Relaxed structures from a DFT study of an ordered monolayer of the thiol C11H25NS (R-SH → RS* + H*, R = 11-aminoundecyl, H* on a surface anion) on bare monoclinic WO3(001)

They can include metastable forms, forms that only their symmetry keeps from distorting, and reference structures, such as a clean host or a free molecule. Many lattices were held, and may come from another functional. Learned potentials proposed many of the starting structures, and made any amorphous part.

A slab (22 C, 50 H, 2 N, 48 O, 2 S and 16 W atoms), relaxed in rev-vdW-DF2 with the first 32 atoms held:
140
Lattice="5.1873 5.2081 0 -5.2289 5.2081 0 0 0 54" pbc="T T F"
O -1.098 1.441 1.007
O -0.805 6.32 1
O -2.29 4.812 2.746
O 2.88 4.854 2.699
W -1.08 6.256 2.661
W 4.048 6.331 2.661
O -4.856 5.127 2.781
O -2.564 7.489 2.782
O 0.109 2.528 3.24
O 0.368 5.108 3.168
O 2.628 7.508 3.171
O 0.051 7.768 3.194
W 1.564 3.659 3.407
W -3.744 3.763 3.408
O 4.067 5.947 4.964
O -1.424 6.228 4.975
O 1.916 3.687 5.095
O -3.694 4.072 5.104
W -1.072 1.102 6.664
O 0.459 2.131 6.727
O -2.209 2.538 6.728
O 0.05 4.708 6.725
W -1.014 6.202 6.665
O 0.395 7.387 6.666
O 2.626 5.152 7.223
O -2.19 7.699 7.233
O -0.018 9.959 7.222
W 1.601 3.622 7.293
W -3.709 3.694 7.293
O -2.533 5.107 7.284
O -0.984 1.367 8.868
O -0.675 6.237 8.857
O 1.21 3.576 9.013
O 1.503 8.457 9.001
O -2.035 4.604 10.632
O 3.133 4.647 10.569
W -1.016 6.169 10.594
W 4.227 6.158 10.591
O -4.628 5.128 10.655
O -2.551 7.253 10.671
O 0.561 5.153 11.093
O 2.675 7.226 11.112
O 0.022 7.742 11.131
O 0.085 2.49 11.202
W 1.595 3.586 11.175
W 1.593 8.751 11.171
O 4.217 5.79 12.78
O -1.292 6.067 12.776
O 1.967 3.603 12.902
O -3.515 3.883 12.902
W 4.219 6.145 14.513
W -1.027 6.171 14.519
O 0.076 2.495 14.554
O 2.651 7.198 14.65
O 0.024 7.729 14.614
O 0.549 5.137 14.725
O -4.661 5.135 15.035
O -2.567 7.188 14.982
W 1.608 3.575 15.121
O -2.002 4.602 15.07
O 3.174 4.635 15.129
W 1.603 8.761 15.113
O 1.29 3.503 16.827
O 1.513 8.488 16.825
H -0.827 2.722 17.226
H -0.831 7.83 17.235
S -1.117 1.404 17.337
H -4.104 5.706 17.356
S -1.067 6.504 17.375
H 1.216 5.735 17.534
C 0.461 0.894 18.135
C 0.483 6.086 18.27
H 0.918 1.81 18.534
H 0.863 7.021 18.702
H -0.395 9.422 18.826
H -0.342 4.183 18.91
H -3.103 4.102 19.033
H 2.132 4.056 19.109
C -5.016 5.075 19.233
C 0.225 5.031 19.338
C -3.7 4.575 19.834
C 1.539 4.511 19.924
H 4.762 5.518 20.021
H -0.412 5.457 20.137
H -3.108 5.438 20.194
H 2.138 5.36 20.305
H -2.114 2.424 20.62
H 0.659 2.684 20.691
H -2.083 7.568 20.696
H 0.586 7.991 20.658
C 1.334 3.49 21.042
C 1.283 8.791 20.978
C -2.602 2.949 21.467
C 2.641 2.873 21.54
H -1.897 3.744 21.776
H 0.779 9.299 21.825
H 3.331 3.678 21.86
H 0.808 3.97 21.89
H 4.155 5.995 22.279
H 1.661 6.395 22.324
H -0.996 5.936 22.363
H -3.493 6.301 22.38
C 2.379 7.182 22.626
C -2.791 7.099 22.693
C 3.669 6.53 23.12
C -1.496 6.466 23.199
H -0.801 2.108 23.428
H 1.939 2.416 23.53
H -0.793 7.262 23.512
H 1.896 7.717 23.468
H 0.003 9.59 23.926
H 0.087 4.344 24.011
H -2.418 4.699 24.041
H 2.737 4.77 23.969
C 3.453 5.556 24.279
C -1.711 5.491 24.357
C 4.745 4.907 24.772
C -0.417 4.853 24.856
H 0.262 0.488 25.095
H 2.971 6.089 25.123
H 0.272 5.648 25.197
H -2.202 6.02 25.197
H 1.054 7.935 25.527
H 1.151 2.699 25.598
H -1.412 8.343 25.623
H -1.328 3.055 25.673
C -0.698 9.132 25.921
C -0.63 3.851 25.991
C 0.599 8.474 26.377
C 0.672 3.208 26.454
H -3.866 4.058 26.669
H 1.374 4.007 26.775
H -1.105 4.371 26.846
H 4.077 4.463 26.776
N 0.347 7.487 27.44
N 0.425 2.191 27.488
H 1.221 7.034 27.721
H 1.305 1.75 27.77
H 0.039 2.632 28.327
H -0.018 7.958 28.273

A slab (22 C, 50 H, 2 N, 48 O, 2 S and 16 W atoms), relaxed in rev-vdW-DF2 with the first 32 atoms held:
140
Lattice="5.1873 5.2081 0 -5.2289 5.2081 0 0 0 54" pbc="T T F"
O -1.098 1.441 1.007
O -0.805 6.32 1
O -2.29 4.812 2.746
O 2.88 4.854 2.699
W -1.08 6.256 2.661
W 4.048 6.331 2.661
O -4.856 5.127 2.781
O -2.564 7.489 2.782
O 0.109 2.528 3.24
O 0.368 5.108 3.168
O 2.628 7.508 3.171
O 0.051 7.768 3.194
W 1.564 3.659 3.407
W -3.744 3.763 3.408
O 4.067 5.947 4.964
O -1.424 6.228 4.975
O 1.916 3.687 5.095
O -3.694 4.072 5.104
W -1.072 1.102 6.664
O 0.459 2.131 6.727
O -2.209 2.538 6.728
O 0.05 4.708 6.725
W -1.014 6.202 6.665
O 0.395 7.387 6.666
O 2.626 5.152 7.223
O -2.19 7.699 7.233
O -0.018 9.959 7.222
W 1.601 3.622 7.293
W -3.709 3.694 7.293
O -2.533 5.107 7.284
O -0.984 1.367 8.868
O -0.675 6.237 8.857
O 1.223 3.598 9.016
O 1.524 8.488 9.006
W -0.959 0.979 10.596
O 3.148 4.659 10.627
W -1.012 6.222 10.598
O -2.025 4.634 10.722
O -4.62 5.159 10.697
O -2.564 7.267 10.666
O 0.566 5.186 11.113
O 2.661 7.233 11.089
O 0.012 7.785 11.065
O 0.063 2.535 11.161
W -3.58 3.569 11.185
W 1.586 3.616 11.186
O 4.251 5.924 12.801
O -1.227 6.223 12.812
O 1.915 3.563 12.92
O -3.564 3.781 12.935
W 4.269 6.102 14.552
W -1.022 6.172 14.564
O 0.053 4.584 14.706
O 0.619 1.957 14.82
O -1.965 2.474 14.797
O 0.575 7.156 14.817
O -2.539 5.113 14.987
O 2.681 5.138 14.974
O 0.035 9.761 15.001
O -2.008 7.712 15.065
W 1.615 3.576 15.171
W 1.647 8.712 15.19
O 1.454 3.655 16.903
O 1.709 8.611 16.917
H -0.743 4.5 17.261
S -1.201 5.768 17.396
H 3.185 5.149 17.498
S 4.404 5.749 17.499
H 0.962 6.776 17.793
H -1.664 2.638 18.369
C 0.169 6.383 18.443
H 0.859 2.619 18.732
C -1.13 1.782 18.809
H -0.897 8.235 18.812
H 0.561 5.52 18.999
C -0.348 7.466 19.387
H 1.439 8.656 19.394
C 0.17 2.204 19.487
H 3.379 6.501 19.528
H 0.67 1.318 19.917
H -1.073 7.022 20.098
C 0.81 8.127 20.132
H -0.702 4.067 20.173
H 1.813 4.274 20.351
C -0.081 3.246 20.581
H 1.449 7.344 20.585
H -0.3 9.862 20.813
H -3.032 5.131 21.032
C 1.207 3.828 21.167
C 0.395 9.105 21.228
H -0.684 2.796 21.394
H 1.829 3.012 21.582
C -3.57 4.586 21.835
H 0.286 5.668 21.841
H 2.781 6.001 21.991
H -0.172 8.573 22.018
H -2.862 3.813 22.192
C 0.946 4.877 22.249
H 0.653 1.123 22.634
H -2.07 6.715 22.73
C 2.215 5.517 22.812
C -3.875 5.547 22.979
H 0.375 4.41 23.075
H 2.884 4.727 23.208
C -2.614 6.2 23.547
H 1.261 7.33 23.52
H -1.453 2.518 23.666
H -4.405 5.005 23.788
H -1.926 5.413 23.913
C 1.937 6.544 23.911
H 1.642 2.771 24.292
H -1.066 8.319 24.432
C -1.986 1.982 24.477
H 1.378 6.053 24.732
C -2.902 7.194 24.668
H 3.894 6.399 24.823
H -2.95 3.739 25.304
C -1.652 7.854 25.25
H -0.442 4.112 25.385
H -3.455 6.682 25.481
C -2.253 2.944 25.635
H -0.994 7.08 25.69
H 2.621 4.495 25.833
C -0.974 3.567 26.192
H -0.128 9.998 26.167
C 3.235 3.703 26.298
H 2.427 7.599 26.448
H -0.294 2.765 26.531
C -0.779 9.561 26.948
H -1.922 5.321 27.02
H 2.599 3.254 27.086
H 0.572 5.525 27.162
C -1.225 4.52 27.354
H -0.175 8.778 27.457
N 4.02 5.442 27.836
N 0.046 5.033 27.891
H -1.736 3.973 28.165
H -0.373 0.639 28.338
H 3.369 5.084 28.541
H -0.121 5.71 28.638

A slab (22 C, 50 H, 2 N, 48 O, 2 S and 16 W atoms), relaxed in rev-vdW-DF2 with the first 32 atoms held:
140
Lattice="5.1873 5.2081 0 -5.2289 5.2081 0 0 0 54" pbc="T T F"
O -1.098 1.441 1.007
O -0.805 6.32 1
O -2.29 4.812 2.746
O 2.88 4.854 2.699
W -1.08 6.256 2.661
W 4.048 6.331 2.661
O -4.856 5.127 2.781
O -2.564 7.489 2.782
O 0.109 2.528 3.24
O 0.368 5.108 3.168
O 2.628 7.508 3.171
O 0.051 7.768 3.194
W 1.564 3.659 3.407
W -3.744 3.763 3.408
O 4.067 5.947 4.964
O -1.424 6.228 4.975
O 1.916 3.687 5.095
O -3.694 4.072 5.104
W -1.072 1.102 6.664
O 0.459 2.131 6.727
O -2.209 2.538 6.728
O 0.05 4.708 6.725
W -1.014 6.202 6.665
O 0.395 7.387 6.666
O 2.626 5.152 7.223
O -2.19 7.699 7.233
O -0.018 9.959 7.222
W 1.601 3.622 7.293
W -3.709 3.694 7.293
O -2.533 5.107 7.284
O -0.984 1.367 8.868
O -0.675 6.237 8.857
O 1.196 3.582 9.011
O 1.506 8.458 9.002
O 3.123 4.648 10.55
O -2.037 4.608 10.64
W 4.226 6.148 10.589
W -1.034 6.189 10.592
O -2.562 7.259 10.64
O -4.629 5.122 10.656
O 0.546 5.158 11.111
O 2.674 7.223 11.117
O 0.022 7.745 11.132
O 0.08 2.486 11.205
W 1.575 3.599 11.164
W 1.602 8.749 11.177
O 4.221 5.76 12.764
O -1.336 6.104 12.779
O 1.987 3.597 12.881
O -3.5 3.878 12.913
W 4.319 6.041 14.509
W -0.954 6.158 14.505
O 0.601 7.182 14.524
O 0.658 1.93 14.588
O -1.929 2.434 14.645
O 0.103 4.575 14.644
O 2.733 5.096 15.049
O -1.981 7.669 15
O 0.113 9.747 15.031
W -3.451 3.486 15.107
W 1.647 3.528 15.092
O -2.426 5.061 15.168
O 1.378 3.451 16.804
O 1.705 8.293 16.805
H 0.821 6.08 17.231
S -0.708 1.199 17.304
H 3.532 4.185 17.28
S -0.502 6.339 17.324
H 3.247 6.984 17.388
H -1.038 3.986 17.453
C 4.034 4.794 18.039
C -0.955 4.791 18.192
H -3.107 4.911 18.333
H -0.23 9.522 18.267
H -0.099 4.558 18.845
H 2.153 3.068 19.002
C -2.235 4.928 19.009
H 2.282 5.564 19.048
C 3.17 4.943 19.288
H -2.256 5.894 19.54
H -1.883 2.86 19.575
H 0.893 8.19 19.708
C 2.704 3.582 19.809
C -2.313 3.776 20.023
H -1.641 8.166 20.034
H 3.728 5.49 20.071
C 1.468 8.661 20.529
H 0.628 1.92 20.613
H -4.254 4.387 20.793
H -1.657 4.021 20.882
H 0.987 4.381 20.872
C 1.818 3.668 21.053
H -0.306 6.593 21.339
C 1.243 2.307 21.45
H 2.151 6.866 21.535
H -3.154 6.795 21.576
C 1.489 7.73 21.743
H 2.397 4.089 21.899
C 0.111 7.216 22.157
H 4.452 5.751 22.292
H -0.583 8.072 22.275
H -0.44 3.025 22.615
H 1.951 8.265 22.597
C 0.41 2.325 22.732
H -1.601 5.18 23.027
C -0.117 0.943 23.121
H -4.492 5.452 23.226
H 0.859 5.576 23.36
C 0.13 6.405 23.453
H 1.025 2.728 23.562
C -1.237 5.842 23.838
H -1.968 6.67 23.908
H 3.255 4.271 23.955
H 3.364 6.799 24.282
H 0.501 7.053 24.272
C 4.245 6.139 24.408
H -2.914 3.783 24.723
C 3.783 4.737 24.81
H -0.559 9.316 25.014
H -0.482 4.248 25.089
H -0.346 1.369 25.234
C -1.227 5.065 25.156
C -2.59 4.48 25.522
H 2.097 2.761 25.566
H -3.353 5.279 25.562
H 1.951 5.301 25.815
C 2.87 4.722 26.035
H -0.885 5.736 25.969
C 2.478 3.309 26.458
H 1.16 7.516 26.495
H -1.845 7.984 26.795
H -1.753 3 26.858
C -2.589 3.734 26.854
H 3.364 5.222 26.888
N 1.287 8.327 27.109
H 0.625 3.712 27.269
N 1.528 3.339 27.576
H -2.387 4.449 27.672
H 1.352 2.399 27.937
H 1.238 7.967 28.066

A slab (11 C, 25 H, 1 N, 48 O, 1 S and 16 W atoms), relaxed in rev-vdW-DF2 with the first 32 atoms held:
102
Lattice="5.1873 5.2081 0 -5.2289 5.2081 0 0 0 54" pbc="T T F"
O -1.098 1.441 1.007
O -0.805 6.32 1
O -2.29 4.812 2.746
O 2.88 4.854 2.699
W -1.08 6.256 2.661
W 4.048 6.331 2.661
O -4.856 5.127 2.781
O -2.564 7.489 2.782
O 0.109 2.528 3.24
O 0.368 5.108 3.168
O 2.628 7.508 3.171
O 0.051 7.768 3.194
W 1.564 3.659 3.407
W -3.744 3.763 3.408
O 4.067 5.947 4.964
O -1.424 6.228 4.975
O 1.916 3.687 5.095
O -3.694 4.072 5.104
W -1.072 1.102 6.664
O 0.459 2.131 6.727
O -2.209 2.538 6.728
O 0.05 4.708 6.725
W -1.014 6.202 6.665
O 0.395 7.387 6.666
O 2.626 5.152 7.223
O -2.19 7.699 7.233
O -0.018 9.959 7.222
W 1.601 3.622 7.293
W -3.709 3.694 7.293
O -2.533 5.107 7.284
O -0.984 1.367 8.868
O -0.675 6.237 8.857
O 1.203 3.578 9.013
O 1.515 8.439 8.997
O -2.031 4.603 10.625
O 3.119 4.648 10.562
O -4.622 5.104 10.612
W 4.244 6.132 10.576
W -1.024 6.18 10.596
O -2.547 7.262 10.658
O 0.541 5.14 11.128
O 2.701 7.219 11.147
O 0.04 7.729 11.141
O 0.097 2.46 11.219
W 1.583 3.587 11.193
W 1.62 8.735 11.17
O 4.283 5.669 12.741
O -1.359 6.094 12.789
O 1.979 3.589 12.913
O -3.501 3.916 12.893
W 4.254 6.077 14.442
W -1.043 6.228 14.529
O 0.076 7.716 14.542
O 0.109 2.411 14.618
O 0.506 5.1 14.648
O 2.732 7.211 14.554
W -3.521 3.519 15.109
O -2.025 4.654 15.12
O -4.701 5.071 15.11
O -2.533 7.261 15.069
W 1.568 3.615 15.18
O 3.128 4.724 15.211
O 1.61 8.31 16.784
O 1.187 3.611 16.864
H -3.58 5.81 17.23
S -0.642 6.565 17.291
H 0.53 5.91 17.474
H -1.612 4.393 17.768
H 4.678 4.805 18.005
C -1.699 5.394 18.216
C -3.146 5.873 18.241
H -3.192 6.937 18.531
H 2.383 4.05 18.869
C 4.941 5.139 19.028
H -0.563 0.99 19.105
H -3.683 3.961 19.1
C -3.964 5.023 19.217
H -1.281 5.366 19.234
H 0.151 3.227 19.683
C 2.66 4.356 19.894
H -0.721 8.444 19.938
C 4.177 4.288 20.041
H 2.312 5.401 20.009
H -3.697 5.306 20.254
H -2.107 2.363 20.425
C 0.401 3.533 20.718
H 2.265 2.428 20.802
H 0.08 4.587 20.819
C 1.916 3.475 20.899
H 4.461 4.603 21.067
C -1.889 2.706 21.454
H -2.241 3.755 21.507
H -0.027 1.62 21.635
C -0.382 2.666 21.704
H 2.176 3.788 21.93
N 1.076 7.028 22.032
H 0.696 7.975 21.952
H 2.873 6.034 22.425
C 2.49 7.071 22.433
H -0.164 2.996 22.739
H 0.512 6.542 22.734
H 2.65 7.461 23.461

A slab (11 C, 25 H, 1 N, 48 O, 1 S and 16 W atoms), relaxed in rev-vdW-DF2 with the first 32 atoms held:
102
Lattice="5.1873 5.2081 0 -5.2289 5.2081 0 0 0 54" pbc="T T F"
O -1.098 1.441 1.007
O -0.805 6.32 1
O -2.29 4.812 2.746
O 2.88 4.854 2.699
W -1.08 6.256 2.661
W 4.048 6.331 2.661
O -4.856 5.127 2.781
O -2.564 7.489 2.782
O 0.109 2.528 3.24
O 0.368 5.108 3.168
O 2.628 7.508 3.171
O 0.051 7.768 3.194
W 1.564 3.659 3.407
W -3.744 3.763 3.408
O 4.067 5.947 4.964
O -1.424 6.228 4.975
O 1.916 3.687 5.095
O -3.694 4.072 5.104
W -1.072 1.102 6.664
O 0.459 2.131 6.727
O -2.209 2.538 6.728
O 0.05 4.708 6.725
W -1.014 6.202 6.665
O 0.395 7.387 6.666
O 2.626 5.152 7.223
O -2.19 7.699 7.233
O -0.018 9.959 7.222
W 1.601 3.622 7.293
W -3.709 3.694 7.293
O -2.533 5.107 7.284
O -0.984 1.367 8.868
O -0.675 6.237 8.857
O 1.208 3.578 9.014
O 1.518 8.447 8.999
O -2.027 4.609 10.641
O 3.124 4.649 10.567
O -4.62 5.113 10.621
W 4.241 6.139 10.578
W -1.018 6.188 10.597
O -2.547 7.261 10.667
O 0.551 5.148 11.118
O 2.698 7.223 11.144
O 0.038 7.739 11.131
O 0.093 2.47 11.216
W 1.584 3.59 11.194
W 1.621 8.746 11.177
O 4.283 5.688 12.747
O -1.314 6.1 12.8
O 1.972 3.597 12.916
O -3.512 3.91 12.903
W 4.317 6.031 14.462
W -0.946 6.166 14.532
O 0.58 7.235 14.516
O -1.946 2.385 14.594
O 0.607 1.952 14.722
O 0.162 4.618 14.687
O -2.019 7.645 15.038
W -3.448 3.481 15.135
O 2.801 5.091 15.145
O 0.145 9.809 15.127
W 1.654 3.543 15.194
O -2.377 5.024 15.167
O 1.764 8.249 16.804
O 1.372 3.494 16.898
H -3.442 5.745 17.328
S -0.499 6.457 17.316
H 0.674 5.794 17.466
H -1.482 4.286 17.795
H -0.387 9.918 18.1
C -1.543 5.283 18.256
C -2.984 5.777 18.331
H -3.009 6.834 18.647
H 2.552 3.945 18.962
C -0.118 10.244 19.125
H -0.387 0.887 19.211
H -3.515 3.852 19.167
C -3.794 4.912 19.302
H -1.097 5.236 19.262
H 0.319 3.126 19.78
C 2.83 4.253 19.987
H -0.552 8.338 20.03
H 2.483 5.297 20.101
C -0.883 9.39 20.136
H -3.518 5.18 20.341
H -1.94 2.269 20.523
C 0.57 3.433 20.814
H 0.249 4.488 20.913
H -2.797 7.534 20.9
C 2.085 3.375 20.994
H -0.599 9.702 21.162
C -1.721 2.611 21.551
H -2.071 3.661 21.605
H 0.139 1.521 21.733
C -0.214 2.568 21.801
H 2.346 3.689 22.025
N 1.243 6.93 22.128
H 0.86 7.877 22.053
H 3.041 5.939 22.522
C 2.657 6.975 22.529
H 0.005 2.898 22.835
H 0.68 6.438 22.826
H 2.815 7.365 23.558

A slab (11 C, 25 H, 1 N, 48 O, 1 S and 16 W atoms), relaxed in rev-vdW-DF2 with the first 32 atoms held:
102
Lattice="5.1873 5.2081 0 -5.2289 5.2081 0 0 0 54" pbc="T T F"
O -1.098 1.441 1.007
O -0.805 6.32 1
O -2.29 4.812 2.746
O 2.88 4.854 2.699
W -1.08 6.256 2.661
W 4.048 6.331 2.661
O -4.856 5.127 2.781
O -2.564 7.489 2.782
O 0.109 2.528 3.24
O 0.368 5.108 3.168
O 2.628 7.508 3.171
O 0.051 7.768 3.194
W 1.564 3.659 3.407
W -3.744 3.763 3.408
O 4.067 5.947 4.964
O -1.424 6.228 4.975
O 1.916 3.687 5.095
O -3.694 4.072 5.104
W -1.072 1.102 6.664
O 0.459 2.131 6.727
O -2.209 2.538 6.728
O 0.05 4.708 6.725
W -1.014 6.202 6.665
O 0.395 7.387 6.666
O 2.626 5.152 7.223
O -2.19 7.699 7.233
O -0.018 9.959 7.222
W 1.601 3.622 7.293
W -3.709 3.694 7.293
O -2.533 5.107 7.284
O -0.984 1.367 8.868
O -0.675 6.237 8.857
O 1.195 3.584 9.013
O 1.531 8.457 9.001
O 3.116 4.651 10.554
O -4.622 5.117 10.629
W 4.237 6.133 10.576
W -1.019 6.215 10.596
O -2.558 7.269 10.636
O -2.026 4.622 10.682
O 0.542 5.151 11.133
O 2.697 7.223 11.147
O 0.038 7.75 11.097
O 0.086 2.469 11.22
W -3.555 3.544 11.184
W 1.57 3.593 11.183
O 4.259 5.67 12.751
O -1.321 6.21 12.792
O 1.988 3.582 12.901
O -3.55 3.873 12.917
W 4.258 6.073 14.454
W -1.042 6.246 14.541
O 0.102 2.426 14.551
O 0.51 5.124 14.614
O 2.731 7.209 14.649
O 0.076 7.733 14.715
O -2.03 4.66 15.005
W 1.552 3.614 15.138
O -4.699 5.099 15.148
O -2.539 7.262 15.093
W -3.507 3.526 15.177
O 3.12 4.713 15.188
O 1.145 3.599 16.814
O 1.731 8.443 16.88
H -0.992 8.961 17.121
S -0.753 5.974 17.338
H 0.484 6.504 17.526
H -2.706 7.243 17.826
H -0.797 0.968 17.946
C -1.051 8.642 18.174
C -1.691 7.263 18.252
H -0.008 8.565 18.529
H 2.449 4.686 18.599
H -0.23 3.27 19.024
C 3.466 4.512 18.994
C 4.272 5.815 18.989
H 0.115 0.39 19.339
H -1.751 6.908 19.293
H 2.733 7.29 19.381
C -1.512 1.727 19.842
C -0.554 2.908 20.018
H 3.339 4.168 20.039
H 0.207 5.576 20.059
H -2.032 4.462 20.269
H 0.365 2.551 20.528
C -1.148 4.071 20.812
H 3.403 6.532 20.837
H 0.384 7.924 20.808
C -0.153 5.211 21.04
H -1.713 6.666 21.427
H 0.745 4.819 21.557
H -4.581 5.051 21.577
H -1.532 3.713 21.786
C -0.726 6.382 21.843
C 0.19 7.606 21.853
H 1.177 7.345 22.276
H -1.411 8.997 22.256
N -4.669 4.737 22.548
C -0.383 8.788 22.629
H -0.93 6.054 22.879
H 0.192 0.32 23.081
H -0.486 8.514 23.693
